Simulation summary

Crystal	Symmetry	Method	Maximum ρλ over the transport axes [×10⁻¹⁶ Ω m²]
nickel monoaluminide	#59	DFT (r2SCAN)	10.5